Crystal  Symmetry  Theory  Result
AmCo4O8  No. 12  r2SCAN+U  net spin moment 0.4 μB per atom
VCo15Ni4  P4/mmm  r2SCAN meta-GGA  orbital-resolved DOS at EF for V 3d (eV⁻¹ per V atom) 0.75; orbital-resolved DOS at EF for Co 3d (eV⁻¹ per Co atom) 0.78; orbital-resolved DOS at EF for Ni 3d (eV⁻¹ per Ni atom) 0.71
strontium chloride phosphate (Sr5(PO4)3Cl)  No. 176  r2SCAN meta-GGA  mh (∥ ab) 8.2 m_0; hole effective mass along c 5.6 m_0
PbRbSb  No. 186  r2SCAN+rVV10  electron effective mass 0.33 m_0
Sc4Ge2O  I4/mmm  r2SCAN meta-GGA  L* value 73; CIELAB a* -3; colour coordinate b* 4; colour coordinate C* (CIELAB) 5
La2S6ScV  No. 14  r2SCAN meta-GGA  magnitude of CQ(Sc) 8.01 MHz; highest ν_NQR(Sc) 1.69 MHz; V-site Vzz 6.04 ×10²¹ V/m²; η of the EFG at V 0.15; magnitude of CQ(V) 7.59 MHz; highest ν_NQR(V) 1.62 MHz
Rh2IrCu  P4/mmm  r2SCAN meta-GGA  volume-specific absorption cross-section σ_abs/V of a small sphere in H₂O (400–700 nm) 8.4 μm²/μm³; volume-specific absorption cross-section σ_abs/V of a small sphere in H₂O (700–1350 nm) 1.7 μm²/μm³
Cs2F12NaTi3  No. 166  r2SCAN+U  Cs-site Vzz 0.23 ×10²¹ V/m²; η of the EFG at Cs 0.00; magnitude of CQ(Cs) 0.019 MHz; highest ν_NQR(Cs) 0.004 MHz; Na-site Vzz 0.77 ×10²¹ V/m²; η of the EFG at Na 0.00
BeO7Si2Sr2  No. 113  r2SCAN shifted to the HSE06 gap  optical absorption edge at 1 μm⁻¹ (direct transitions only) 7.43 eV; calculated absorption edge offset above Eg 0.62 eV; optical absorption edge at 10 μm⁻¹ (direct transitions only) 8.14 eV; direct contribution to the absorption coefficient at 589 nm 0.00 per μm; ideal solar cell efficiency for a 0.5 μm thick absorber with direct absorption only 0.0 %
Ag2CaSr  No. 38  r2SCAN meta-GGA  dNN(Ag–Ag) 2.86 Å; NN Ca–Ag separation 3.20 Å; NN Sr–Ag separation 3.29 Å
YMg2Au8  C2/m  r2SCAN meta-GGA  elastic stiffness constant C44 37.0 GPa; elastic stiffness constant C55 20.6 GPa; elastic stiffness constant C66 34.5 GPa; elastic stiffness constant C15 -12.9 GPa; elastic stiffness constant C25 -3.7 GPa; elastic stiffness constant C35 2.9 GPa
Fr2LiPd3F12  R-3m  HSE06 hybrid DFT  largest unsigned sphere-projected magnetic moment among palladium sites 0.62 μB; largest unsigned sphere-projected magnetic moment among fluorine sites 0.11 μB